DFT results

Calculations on the reaction O-H* + HfCl4 → O-HfCl3* + HCl on dehydrated surface of amorphous SiO₂ bearing strained, exposed Si centers and 1.4 free OH groups per square nanometer (1.45 nm² supercell) with r²SCAN+rVV10 (remark: this method missed its lab check on barriers; a lower path may exist; one patch of a glass that a learned potential made; the slab has a lower form) yield a surface reaction barrier starting from the adsorbed state of 0.90 eV and a saddle-point energy relative to the isolated reactants of -0.32 eV. With r²SCAN+rVV10, we obtain for the reaction BCl3(g) → BCl2* + Cl* (dissociative adsorption) at two neighbouring atoms of a step's edge (bare Si and bare Si) on otherwise H-covered Si(001)-2×1 with unrebonded SB steps (4.73 nm² cell) (remark: this method missed its lab check on barriers; a spin crossing wasn't calculated; no saddle was found) an activation barrier from the start of the path of 0.00 eV.